| Formula | Symmetry | Theory | Result |
|---|---|---|---|
| YCuSi2 | Cmcm | r²SCAN | elastic constant C44 79.2 GPa; elastic constant C55 59.1 GPa; elastic constant C66 86.5 GPa |
| Ti3Pd4In | Pmma | r²SCAN | ωp 2.32 eV; √⟨v_F²⟩ 2.24 ×10⁵ m/s; ρ0 × λ 22.2 ×10⁻¹⁶ Ω m²; lowest free-carrier plasma energy 2.22 eV; maximum plasma frequency 2.40 eV; electrical resistivity times electron mean free path (ρ·λ) for transport along the best axis 20.3 ×10⁻¹⁶ Ω m² |